First-principles data

crystal, space group, system, expt., method, remark, magnetic moment per atom [μB per atom]
cubic CrLaO₃, -, -, -, PBEsol, not the ground state, 0.6
Ni2In-type CoMnGe, -, +0.8% biaxial strain in the (0001) plane, "unstrained CoMnGe (Ni2In type, P63/mmc): saturation moment per atom = 0.92 μB", PBE, -, 1.0
CuAu₂Pd₂Co, Pm, +1% biaxial strain in the (001) plane, -, PBEsol, -, 0.4
CuAg₂Co₃, P3m1, -0.8% biaxial strain in the (0001) plane, -, PBE, -, 0.8
VTiO₄, I4̄m2, +1% biaxial strain in the (110) plane, -, PBEsol+U, -, 0.2
FePdCo2, I4/mmm, -2.4% biaxial strain in the (001) plane, -, PBEsol, -, 1.6
HfVO4, Pmc21, -, -, PBEsol, -, 0.2
tetragonal Fe₂BaAs₂, -, -, -, PBE, -, 0.0
Li2IrO3, C2/m, +1% uniaxial strain along [001], -, PBEsol, -, 0.2
pyrolusite (MnO₂), -, +1.2% biaxial strain in the (001) plane, -, PW91, -, 0.0
VWTe₄, -, atomically thin sheet, -, r2SCAN, -, 0.2
NiFeRu₂, C2/m, -1.2% biaxial strain in the (001) plane, -, PBEsol, -, 0.5